AlCr2C MAX phase (No. 194) | OFR2 | formation enthalpy -0.23 eV/atom